Formula & Space group & System & Functional & Remark & Result \\
\hline
Fe2Co6NiSi3 & I4/mmm & +2% uniaxial strain along [100] & WC & - & DOS within ~0.4 eV of E$_F$ 0.877 states/eV per atom; DOS spin polarization near E$_F$ -43.46 %; max. atomic spin moment m$_s$ 2.669 Bohr magnetons \\
Ga2 N1 P1 & P$\bar{6}$m2 & - & PBE+D3(BJ) & - & V/N 19.5 Å³/atom \\
MoReSe4 & P-6m2 & at 1.5 GPa & DFT-LDA & - & DOS within ~0.2 eV of E$_F$ 0.534 states/eV per atom \\
wurtzite MgTe & - & (0001) plane strained biaxially by +2%, remaining dimensions unchanged & DFT (PBE) & - & min. optical phonon freq. at Γ (imag. as negative) 42.27 cm⁻¹; mean clamped-ion dielectric constant 5.487 \\
Mg2 O5 Zn3 & Cm & (001) plane strained biaxially by -1.5%, remaining dimensions unchanged & DFT (PBE) & - & m$_e$* 0.25 m0 \\
Mo2 S3 Se1 & - & nanosheet, both in-plane lattice constants changed by -1.6% & DFT-LDA & doubtful & EA 3.98 eV \\
Cd3 Te4 Zn1 & Cmmm & - & LAK & doubtful: it includes the strain energy of another functional's geometry & formation energy -0.27 eV per atom \\
TiVCN & P4/mmm & - & r2SCAN meta-GGA & - & formation energy -1.24 eV per atom \\
Be1 Cd4 Se2 Te4 Zn1 & P3m1 & - & DFT (PBE) & - & calculated minimum vertical band gap 0.524 eV \\
Al1 Ga1 In2 N4 & I$\bar{4}$ & - & DFT (PBE) & - & V/N 13.4 Å³/atom \\
Mo1 Re1 S4 & - & nanosheet & DFT (PBEsol) & - & formation energy -0.67 eV per atom \\
WMoS6 & Pmma & - & DFT (PBE) & - & V/N 32.8 Å³/atom \\
Ru2SnSeS2 & Pc & - & DFT (PBE) & - & minimum first-shell coordination distance d$_{min}$ of Ru 2.271 angstrom; distance from Ru to its farthest first-shell neighbor 2.797 angstrom \\
MgCdTe2 & R3m & - & DFT (PBE) & - & calculated minimum vertical band gap 1.234 eV \\
C1 Si1 Sn1 Ta1 & Pmm2 & (001) plane strained biaxially by -1.6% & DFT (PBE) & doubtful & strain energy 5.965 meV per atom \\
Cd2 S1 Se1 & P3m1 & - & DFT (PBEsol) & - & relative energy vs. Cm ordering 1.576 meV per atom \\
Ir1 Ru1 & R$\bar{3}$m & under +2.4% shear between [0001] and [1$\bar{1}$00] & vdW-DF & - & DOS within ~0.2 eV of E$_F$ 1.022 states/eV per atom; average band velocity magnitude at E$_F$ 6.469 10⁵ m/s; strain energy 4.616 meV per atom; shear stress τ 4.136 GPa \\
Ti4C3N & Pm-3m & +3% uniaxial strain along [001], other dimensions held & GFN1-xTB (tight binding) & without LO-TO splitting & ω$_{max}$(Γ) 529 cm⁻¹ \\
CoF2 & P42/mnm & -3.6% biaxial strain in the (001) plane, other dimensions held & PBEsol+U & - & net spin moment 0.00 μB per atom \\
Hf1 Mo2 N4 Zr1 & Pmm2 & - & DFT (PBEsol) & - & DOS within ~0.2 eV of E$_F$ 0.593 states/eV per atom \\
Bi1 Cu1 Te2 & R$\bar{3}$m & - & r2SCAN meta-GGA & - & V/N 26.9 Å³/atom \\
In2 N1 P1 & P$\bar{6}$m2 & - & PBE+D3(BJ) & - & density 4.694 g cm⁻³; mean nearest-neighbour (NN) spacing 2.296 angstrom; lattice parameter a 3.977 angstrom; c-axis lattice parameter 7.093 angstrom; average In-site bond length (3 nearest neighbors) 2.296 angstrom \\
S3 W1 & Pm$\bar{3}$m & - & MACE-MPA-0 (machine-learned potential) & doubtful: it includes the strain energy of another functional's geometry & formation energy 0.05 eV per atom \\
h-BN & P6$_3$/mmc & (0001) plane strained biaxially by -3% & non-SCC DFTB+LJ (tight binding) & doubtful & direction-averaged hole mass m$_h$ (harmonic mean) 0.841 m0 \\